Calculated properties

TaMoSe4 in Cm, #8, sheet, 2 layers by MS2 => density of states at the Fermi level 0.553 states/eV per atom
rock salt hafnium mononitride (001), 20.4 Å film by r2SCAN meta-GGA => workfunction 2.14 eV [lab value: HfN (Fm-3m): work function = 3.7 eV]
2H-tin(IV) sulfide in P-3m1, #164, sheet, 3 layers by PBE0@PBE => electron affinity χ 4.64 eV [lab value: SnS2 (P-3m1): electron affinity = 4.16 eV (single crystal, 300 K, slight surface contamination, possible band bending, XPS and IPES)]
Pt2GeSi in Pmc21, (010) surface, 18.1 Å film by GGA-PBEsol => workfunction 4.70 eV
NaLi2Sc3N3Cl3 (010) in Cm, #8, 5.0 Å film by HSEsol => calculated energy band gap 3.08 eV
4H-silicon carbide (10-10), 10.7 Å film, hydrogen-capped by HSE06 hybrid DFT => calculated minimum direct band gap 3.604 eV [lab value: bulk SiC (3C, F-43m): smallest direct gap = 6.0 eV (298 K)]
Hf3ZrS8 in P-3m1, #164, sheet, 2 layers by PBE+D3(BJ) => electron band mass 0.42 m_0
TiTa3Al2C2 in P3m1, #156, neutral missing Ta atom (site 2 of 3), 32-atom cell, from the pure elements by GGA-PBEsol (remark: doubtful) => defect formation energy 3.95 eV
SnGeSiN4 in P2_1/m, #11 by DFT-LDA => unit-cell edge length a 8.089 Å, b-axis lattice constant 3.101 Å, c 8.202 Å, density 5.108 g/cm³, average distance from each atom to its closest neighbor 1.798 Å, conventional unit-cell parameter β 119.5 deg
SnSi2 (11-20) in P3m1, #156, 6.2 Å film, hydrogen-capped by MACE-MPA-0 (machine-learned potential) => γ (relative to bulk and molecular H2) 0.115 J/m2
Sn3SSeTe (11-20) in P3m1, #156, 8.5 Å film by r2SCAN meta-GGA => electron affinity χ 3.68 eV
Na5InSe2S2 in P21 by GGA-PBE (remark: doubtful: it includes the strain energy of another functional's geometry) => mixing energy relative to Na5InS4 and Na5InSe4 in the P21/m structure 1.279 meV atom⁻¹
TaNbSi4 in P2, #3, W-on-Nb substitution (site 1 of 2), 1 in 6 by GGA-PBEsol => unit-cell edge length a 4.750 Å, b-axis lattice constant 8.242 Å, c 6.553 Å, ⟨d⟩ from the doped site to its 10 NNs 2.672 Å, ΔV_atom/V_atom -0.632 %
FePdSi2 (001) in P2_1, #4, 18.7 Å film by optB86b-vdW (remark: doubtful) => workfunction 4.80 eV
SrPtIn2 in Cmcm, (001) surface, 12.0 Å film by GGA-PBE => workfunction 3.84 eV
Ga4PAs3 in Pmm2, #25 by GGA-PBEsol => unit-cell edge length a 3.966 Å, b-axis lattice constant 7.934 Å, c 5.591 Å